Cl_O defect in a-In-Ga-Zn-O with a cation ratio of In:Ga:Zn = 1:1:2, O site, original bond lengths Zn–O 1.98 Å, In–O 2.11 Å, Zn–O 2.13 Å, In–O 2.21 Å; r²SCAN (remark: a learned potential made the glass; not checked against measurements; one site in one model); reaction energy ΔE for V_O (charge 0) + ½Cl$_{2}$ → filled site (charge +1) with E$_{F}$ at the conduction band minimum (negative if favourable): -2.06 eV; reaction energy ΔE for V_O (charge +2) + ½Cl$_{2}$ → filled site (charge +1) with E$_{F}$ at the conduction band minimum (negative if favourable): -2.37 eV
atomic Ru adsorbed on Ru(0001) precovered with 9.8 NH per nm², periodic surface cell of 1.02 square nanometres; rev-vdW-DF2 (remark: this method missed its lab check on clean surfaces); formation energy with solid elemental Ru as reference: 2.37 eV; adsorption energy penalty vs. the clean surface (positive = weaker binding): 1.03 eV
gaseous Cu(OAc)2, name: bis(acetato)copper; PBE0-D3(BJ)//ωB97X-D3(BJ) (remark: not checked against measurements); vertical IP: 9.51 eV; adiabatic ionization energy (AIE): 8.98 eV; vertical first electron affinity: 0.87 eV
amorphous InGaZnO4 (cooled at 3 K/ps), O atom (bonded to 1 Ga and 2 Zn; 3.08 Å from the defect) at an O vacancy holding one H (charge -1; as H on metal; the missing O was bonded to 3 In; nearest metals In at 1.9 Å, In at 1.9 Å, In at 2.0 Å, Zn at 2.9 Å and Ga at 3.5 Å); LAK on r2SCAN geometries (remark: such values missed their lab check; a learned potential made the glass; metals trap two of the electrons, and in HSE06 such forms are almost never as stable as charge +1; includes a lasting rearrangement of the glass); ¹⁷O QCC (C_Q): 4.66 MHz
the reaction Mo(OH)* → Mo* + OH* on Mo(111); harmonic transition-state theory on rev-vdW-DF2 (remark: this method missed its lab check on barriers); 200 °C forward rate constant, log10(k/s⁻¹): 6.4; 300 °C forward rate constant, log10(k/s⁻¹): 7.6; 400 °C forward rate constant, log10(k/s⁻¹): 8.5; log10 of the reverse reaction rate per site in s⁻¹ at unit coverages and 300 °C: 10.3
amorphous Ga$_{2}$O$_{3}$, O atom (bonded to 3 Ga; 3.13 Å from the defect) at an O vacancy (charge 0; the missing O was bonded to 3 Ga; nearest metals Ga at 1.5 Å, Ga at 1.6 Å, Ga at 2.5 Å, Ga at 3.3 Å and Ga at 3.3 Å); r²SCAN (remark: not checked against measurements; a learned potential made the glass; with the core hole its sign may differ); initial-state contribution to the O 1s binding energy shift from the average over O atoms in the defect-free film: -0.57 eV; initial-state O 1s core-level shift (CLS) from the same atom's binding energy in the pristine structure: -0.22 eV
atomic F adsorbed on α-cristobalite SiO2(101) with 4.9 F per nm², θ = 0.61 nm⁻²; r2SCAN+rVV10 (remark: a bond of the surface opens); Q$_{Bader}$(adsorbate), net: -0.86 e; shift in the local vacuum level above the surface upon adsorption: 0.04 eV; adsorbate spin magnetic moment from Hirshfeld partitioning (absolute value): 0.00 Bohr magnetons
CuAu-I ordered InGaAs$_{2}$, missing gallium atom complexed with a missing arsenic atom, ordered alloy, ground-state structure in each charge state; DD-r2SCAN (remark: not checked against measurements); lowest principal value of the elastic dipole tensor for q = -2, E$_{F}$ = E$_{VBM}$ (positive = expansive): -19.6 eV; median eigenvalue of P$_{ij}$ for q = -2 and E$_{F}$ = E$_{v}$ (positive = lattice expansion): -8.4 eV; largest principal value of the elastic dipole tensor in charge state -2 with the Fermi level at the VBM (positive for lattice expansion): -5.3 eV
InAs (F-43m) at 6.25% Be occupancy of the In site (1.1×10²¹ Be atoms per cm³), ordered neutral dopants, r2SCAN+rVV10 lattice parameters of the pristine host, spin-orbit coupling neglected; r²SCAN (remark: the same calculation in HSE06 missed its lab check); computed change in E$_{g}$ on adding as many holes to the undoped host in jellium: 0.021 eV; absorption-edge blueshift for the pristine host with as many holes and a uniform compensating background: 0.573 eV; optical mass of the pristine host at the same hole density with compensating jellium: 0.504 mₑ; ħω_p (unscreened, undoped host with jellium background, equal hole density): 1.74 eV
gas-phase dissociative electron attachment e⁻ + Co(MeCp)H → CoH + MeCp⁻; B2GP-PLYP-D3(BJ)//ωB97X-D3(BJ) (remark: not checked against measurements; spin-contaminated; an electronic state is unsure); thermochemical reaction threshold ΔE(0 K): 2.01 eV
CH$_{3}$C(CH$_{2}$)NC(ads) → CH$_{2}$C(CH$_{2}$)NC(ads) + H(ads) on NiSi(111) with mixed Ni/Si termination; harmonic transition-state theory on r2SCAN+rVV10//rev-vdW-DF2 (remark: the same calculation in rev-vdW-DF2 missed its lab check on barriers; the surface itself rearranges; the barrier may be far too high, as the path may not begin at the reactant's lowest pose); 200 °C forward rate constant, log10(k/s⁻¹): -1.2; 300 °C forward rate constant, log10(k/s⁻¹): 1.3; 400 °C forward rate constant, log10(k/s⁻¹): 3.1
GeSi$_{3}$ in P-4m2, platinum-on-silicon substitution, at the 1c lattice site of an ordered alloy, surrounded by 4 silicon atoms averaging 2.36 Å from the site; HSE06 (remark: this method missed its lab check); highest thermodynamically stable charge state: 1 e; lowest stable charge state q: -1 e
Al$_{4}$Ca in I4/mmm, chemical (antisite) disorder, LRO parameter 0.00, ordered = 1, random = 0, no phonons, orientation-averaged; PBEsol + Kubo-Greenwood (remark: not checked against measurements; the lattice partly rebuilt itself on relaxing; a cell changed shape, which a film might not allow); ρ$_{res}$: 82.7 uOhm cm
amorphous HfO$_{2}$ with 6.7 OH/nm², reaction [C6H5N]H* + Hf(NMe2)4 → [C6H5N]Hf(NMe2)3* + HNMe2 (Hf(NMe2)4 = tetrakis(dimethylamido)hafnium) at a full inhibitor layer of aniline (bound by aniline + OH* → C6H6N* + H2O; 4.2 per nm²), less one molecule per cell,, 1.19 nm² slab cell, gas phase at 10 Pa; transition-state theory on optB88-vdW//r2SCAN+rVV10 (remark: not checked against measurements; one patch of a glass that a learned potential made; with estimated vibrations); log10 of the first-order rate constant for reaction of the adsorbed species, in s⁻¹, at 250 °C: -2.6
elementary step CH$_{2}$OH* + * → HCHO* + H* on Mo$_{5}$Si$_{3}$(110) with Si termination; optB88-vdW//rev-vdW-DF2 (remark: not checked against measurements); ΔE of reaction with adsorbates at infinite separation: -1.01 eV
the gas-phase ion-pair formation e⁻ + SiH(NMe2) → SiH⁺ + NMe2⁻ + e⁻; r2SCAN-D4//ωB97X-D3(BJ) (remark: not checked against measurements); thermochemical reaction threshold ΔE(0 K): 11.66 eV